r2SCAN predicts that Ni$_3$GeSi$_2$ in Pm has a distance from nickel to the closest atom in its first coordination shell of 2.297 Å and a d$_{max}$ from Ni to its first coordination shell of 2.745 Å.
PBE predicts that Fe$_3$CoNi$_2$ in C2/m has a distance from nickel to the closest atom in its first coordination shell of 2.490 Å and a d$_{max}$ from Ni to its first coordination shell of 2.561 Å.
PBEsol predicts that CoNi$_2$Cu in P2/m has a distance from nickel to the closest atom in its first coordination shell of 2.442 Å and a d$_{max}$ from Ni to its first coordination shell of 2.481 Å.
PBE predicts that RuCoNi$_2$Si$_8$ in P2/m has a distance from nickel to the closest atom in its first coordination shell of 2.350 Å and a d$_{max}$ from Ni to its first coordination shell of 2.392 Å.
PBEsol gives Pt$_3$Ni$_5$Ge$_3$Si$_5$ in Pm a distance from nickel to the closest atom in its first coordination shell of 2.238 Å and a d$_{max}$ from Ni to its first coordination shell of 2.991 Å.
r2SCAN predicts that Co$_2$PtNiSi$_4$ in Pm has a distance from nickel to the closest atom in its first coordination shell of 2.325 Å and a d$_{max}$ from Ni to its first coordination shell of 2.819 Å.
PBEsol gives PtNi3GeSi3 in Pm a distance from nickel to the closest atom in its first coordination shell of 2.294 Å and a d$_{max}$ from Ni to its first coordination shell of 2.805 Å.
PBE predicts that ordered PtNi$_3$Ge$_{0.5}$Si$_{3.5}$ in Pm has a distance from nickel to the closest atom in its first coordination shell of 2.245 Å and a d$_{max}$ from Ni to its first coordination shell of 2.853 Å.
PBEsol gives NiCu5 in C2/m a distance from nickel to the closest atom in its first coordination shell of 2.498 Å and a d$_{max}$ from Ni to its first coordination shell of 2.515 Å.
PBEsol predicts that Pt$_3$NiSi$_4$ in Pm has a distance from nickel to the closest atom in its first coordination shell of 2.341 Å and a d$_{max}$ from Ni to its first coordination shell of 2.832 Å.
PBE gives PdNi$_3$Ge$_2$Si$_2$ in Pm a distance from nickel to the closest atom in its first coordination shell of 2.316 Å and a d$_{max}$ from Ni to its first coordination shell of 2.835 Å.